Calculated properties

DFT (r2SCAN) gives TlNiAlF₆ (P312, no. 149) (remark: doubtful) a hole mass (harmonic mean over directions) of 8.696 m_e.
DFT (LDA) predicts that InB₃NP₃ (Pm, no. 6) (at 12 GPa) has a density of states within about 0.2 eV of the Fermi level of 0.238 states/eV per atom.
r²SCANh predicts that Ba₆SnO₈ (Fm-3m, no. 225) has a volume of 20.7 Å³/atom.
vdW-DF predicts that IrRu₇ (Fm-3m, no. 225) (remark: doubtful: it includes the strain energy of another functional's geometry) has an energy of formation of 0.11 eV/atom.
DFT (r2SCAN) predicts that ordered LiBa₀.₅Sr₀.₂₅Ca₀.₂₅P (C2/m, no. 12) (remark: doubtful) has a mean electron mass of 0.51 m_e.
DFT (r2SCAN) predicts that Sr₂HFBr₂ (P-4m2, no. 115) has a calculated band gap of 4.69 eV.
DFT-PBEsol gives NaLiGeTeO6 (R3) (remark: doubtful) a hole mass (harmonic mean over directions) of 4.828 m_e.
rVV10 predicts that Li₂CdGeSe₂Te₂ (Ama2, no. 40) (remark: doubtful: it includes the strain energy of another functional's geometry) has an energy relative to the Fmm2 order of 88.13 meV/atom.